formula, space group, case, functional, remark, result
amorphous InGaZnO4 of low density (5.53 g/cm³), -, "O atom (bonded to 2 Ga and 2 Zn; 3.97 Å from the defect) at an O vacancy holding two H (charge +2; as one H on metal and a hydroxyl; the missing O was bonded to 2 In, 1 Ga and 1 Zn; nearest metals Ga at 1.7 Å, Zn at 2.0 Å, In at 2.6 Å, In at 2.9 Å and Ga at 3.1 Å)", HSE06 on r²SCAN geometries, such values missed their lab check; a learned potential made the glass, ¹⁷O QCC (C_Q) 3.95 MHz
amorphous 10:1:1 indium-gallium-zinc oxide, -, "O atom (bonded to 4 In; 3.16 Å from the defect) at an O vacancy (charge +2; the missing O was bonded to 4 In; nearest metals In at 2.3 Å, In at 2.4 Å, In at 2.4 Å, In at 2.8 Å and In at 3.4 Å)", r²SCAN, "not checked against measurements; a learned potential made the glass; without the cell's charged background, about 0.2 eV higher per unit of positive charge; with the core hole its sign may differ", "ΔE_B(O 1s, initial state) with respect to the pristine-film O average 0.47 eV; O 1s BE shift (initial state only, same atom, defective minus pristine) 0.21 eV"
H-terminated Ge(111) (one H per surface Ge atom), -, "etch step (*Ge)3GeH + HF(g) → (*Ge)2GeHF + *GeH (HF breaking the Ge-Ge back bond), lateral cell size: 1.25 nm²", rev-vdW-DF2//r²SCAN+rVV10, r2SCAN+rVV10 missed its lab check on barriers, energy barrier from the adsorbed reactants to the transition state 1.85 eV; saddle-point energy relative to the separated-reactant asymptote 1.70 eV; backward barrier 1.08 eV
CH2 adsorbed on Si-terminated hexagonal MoSi2(10-11), -, -, rev-vdW-DF2, -, smallest bond length between C of the adsorbate and Si of the surface 1.89 Å; C–H bond length in the adsorbate 1.10 Å
*CH3N(C)CH3 + *O → *CH3N(C)CH2 + *OH on Ru(0001), -, -, harmonic transition-state theory on r²SCAN+rVV10//rev-vdW-DF2, the same calculation in rev-vdW-DF2 missed its lab check on barriers, "200 °C forward rate constant per site at unit coverages, log10(k/s⁻¹) -5.8; 300 °C forward rate constant per site at unit coverages, log10(k/s⁻¹) -2.4; 400 °C forward rate constant per site at unit coverages, log10(k/s⁻¹) -0.1; log10 of the reverse reaction rate per site in s⁻¹ at unit coverages and 300 °C 4.0"
clean molybdenum (110) surface, -, "reaction Mo(cht)(CO)3 → Mo(cht)(CO)2* + CO* (Mo(cht)(CO)3 = tricarbonyl(cycloheptatriene)molybdenum) at a full inhibitor layer of 3-hexyne (bound by hexyne → C6H9* + ½ H2; 3.3 per nm²), at a gas pressure of 10 Pa, in a 1.54 nm² simulation cell", transition-state theory on rev-vdW-DF2//r²SCAN+rVV10, not checked against measurements; a spectator ligand has slipped on or left its metal; an unconfirmed saddle; with estimated vibrations, "Arrhenius activation energy E_a with the adsorbed state as initial state, T = 250 °C 2.28 eV; log10 of the rate constant from the adsorbed state in s⁻¹ at 250 °C -12.3; log10 of the backward rate constant (s⁻¹) at 250 °C -6.7; log10 of the probability of reaction per gas-surface collision at 250 °C -25.7"
O diffusion toward the bulk at the tetragonal WSi2(112) surface with Si termination, -, "from the most stable adsorbed state of O to its most stable absorbed state at depth ≤ 2.15 Å, at 1.2 atoms/nm²", r²SCAN+rVV10 + harmonic transition-state theory on rescaled rev-vdW-DF2 geometries and vibrations, not checked against measurements, log₁₀[k(200 °C)/s⁻¹] -20.5; log₁₀[k(300 °C)/s⁻¹] -14.7; log₁₀[k(400 °C)/s⁻¹] -10.5
wurtzite ZnO with Hf on 2.08% of the cation sites and compensating vacancies on 2.08% of the cation sites, -, "stress-free, one quasi-random Zn46HfO48 cell", r²SCAN+rVV10, this method missed its lab check, optical dielectric constant normal to the c-axis 4.32; ion-clamped dielectric constant parallel to c 4.37
gaseous ZrMe, -, name: methylzirconium, ωB97M-V//ωB97X-D3(BJ), -, Zr 4d character of the excess-electron orbital in the relaxed anion 94 %; r.m.s. radius of the attached electron's orbital in the geometry-optimised anion 1.5 Å
*CH2CO + *O → *CHCO + *OH on Ni(111), -, -, RPBE//rev-vdW-DF2, -, activation energy E_a (reference: reactants adsorbed separately) 1.07 eV
gaseous W(OH)2⁺, -, "quartet, cation of: dihydroxotungsten", ωB97X-D3(BJ), -, tungsten–oxygen distance (centre to ligand) 1.805 Å; angle between two W–O bonds 180 deg
"Zn and Ti co-doped wurtzite GaN (8.33% and 8.33% of cation sites, respectively)", -, "fully relaxed, single Ga40Zn4Ti4N48 SQS", LDA, not checked against measurements, kt² 2.2 %
aqueous cleavage of the Ge-H bond of GeH(GeH3)2-H (a cluster model of germanium) by HF2⁻ with NH4⁺, -, "reactants plus 3 explicit H2O, preformed etchant complex conc. 1 M, direct non-adduct route", ωB97M-V/C-PCM//B3LYP-D4, this method missed its lab check; ωB97M-V's barriers for Ge and SiGe are far above those from measured etch rates, ΔG‡ at 25 °C (maximum rise in G from the reactants or any prior minimum) 146.0 kJ mol⁻¹; lg(k/s⁻¹) per bond from Eyring theory at 25 °C and c(preassociated etchant) = 1 mol/L -12.8
Mo on Hf's site in free-standing monolayer 1T-HfSe2, -, -, r²SCAN+rVV10, depends on the cell's size; such values missed their lab check, trap level E_t − E_v (2+/0) -0.46 eV; trap depth E_c − E_t (2+/0) 1.41 eV; vacuum-aligned ε(+2/0) -6.36 eV
neutral Pd atom interacting with a neutral Pb atom in vacuum, -, "lowest-energy state found, with respect to the isolated atoms", scalar-relativistic CCSD(T), "not checked against measurements; lacks spin-orbit coupling, which matters here", potential energy of interaction with the atoms 2 Å apart 0.457 eV; potential energy of interaction with the atoms 2.2 Å apart -1.838 eV; potential energy of interaction with the atoms 2.4 Å apart -2.415 eV
NbAl3, I4/mmm, "W substitutional on Nb, D0₂₂ phase", PBEsol + defect scattering theory, "not checked against measurements; only the initial slope, as a whole at.% may add far less; may not be converged with the cell's size; spin-orbit coupling would change it", orientationally averaged specific residual resistivity (dilute limit) 18.5 μΩ cm per at.%
wz-AlN with a cation-site Y concentration of 16.7%, -, "fully relaxed, single Al40Y8N48 SQS", PBEsol, the same calculation in r2SCAN+rVV10 missed its lab check, kt² 11.3 %
amorphous Al2O3 surface with an OH density of 7.2 nm⁻², -, "reaction [C5H7O2]* + MoO2Cl2 → Cl* + [C5H7O2]MoO2Cl* at a full inhibitor layer of acetylacetone (enol) (bound by Hacac + OH* → C5H7O2* + H2O; 3.6 per nm²), less one molecule per cell,, 1.11 nm² periodic slab model", r²SCAN+rVV10, "not checked against measurements; a surface atom is drawn up, over an unknown barrier; one patch of a glass that a learned potential made; the slab has a lower form", ΔE_r for forming the adsorbed products from the non-interacting reactants -0.36 eV
"ZrO2:La,Si (P21/c monoclinic), La on 6.25% and Si on 3.12% of cation sites, compensating vacancies on 1.56% of O sites", -, "fully relaxed, single Zr29La2SiO63 SQS", HSE06, not checked against measurements, average high-frequency dielectric constant ε_∞ 4.39
gas-phase reaction RuO4 + Si(OH)(CH3)(OSiH3)2 → RuO3(OSi(CH3)(OSiH3)2)(OH), -, second reactant: a molecular model of a silanol beside a methyl; surface modeled: a low-k organosilicate, ωB97M-V//ωB97X-D3(BJ), not checked against measurements, H(TS) − H(separated reactants) at 298 K on the singlet (S = 0) surface 117.1 kJ mol⁻¹
otherwise clean Si(001)-(2×1) surface, -, "reaction GeH3* → GeH2* + H* (decomposition of an adsorbed fragment; the group's H moves to a surface Si atom that is three or more bonds from its site, and its Ge atom bonds to a surface Si atom that is two bonds from its site) at the two atoms of one dimer (Si-GeH3 and Si-H), 2.36 nm² simulation cell", rev-vdW-DF2//r²SCAN+rVV10, not checked against measurements, "energy of reaction to the product, lowest-energy site found -0.94 eV"
"Na and Sc co-doped wurtzite ZnO (4.17% and 4.17% of cation sites, respectively)", -, "cell relaxed to zero stress, single Zn44Na2Sc2O48 SQS, lowest-energy polarization inversion path found with no imposed uniformity, 48 f.u.", HSE06 on r²SCAN+rVV10 geometries, not checked against measurements, polarisation switching barrier 52.5 meV per formula unit
neutral V atom interacting with a neutral Ge atom in vacuum, -, "lowest-energy state found, with respect to the isolated atoms", scalar-relativistic PBE0, not checked against measurements, potential energy of interaction with the atoms 0.6 Å apart 667.5 eV; potential energy of interaction with the atoms 0.7 Å apart 396.7 eV; potential energy of interaction with the atoms 0.8 Å apart 249.5 eV; potential energy of interaction with the atoms 0.9 Å apart 158.9 eV; potential energy of interaction with the atoms 1 Å apart 100.8 eV; potential energy of interaction with the atoms 1.1 Å apart 63.52 eV
Si3≡Si• dangling bond near the SiO2/Si(001) interface, -, "Fermi level at the VBM of Si, H2 molecules as reference, 0.8 Å into Si from interface 2", r²SCAN, one site in one model; not checked against measurements, formation energy of the defect in charge state +1 relative to the same site passivated by hydrogen 1.44 eV; formation energy of the defect in charge state 0 relative to the same site passivated by hydrogen 1.09 eV; formation energy of the defect in charge state -1 relative to the same site passivated by hydrogen 1.66 eV